DFT results

Formula  Space group  System  Theory  Result
TlPt2S3  P-3m1  at 600 K  DFT (r2SCAN)  frequency below which heat is carried in 100 nm grains (50%) 75 cm-1; frequency below which heat is carried in 100 nm grains (90%) 169 cm-1
monoclinic SrBiCuOSe2  P21/m  at 300 K  DFT (r2SCAN)  median speed (heat carriers along the worst direction) 1.6 km/s; median lifetime (heat carriers along the worst direction) 8.4 ps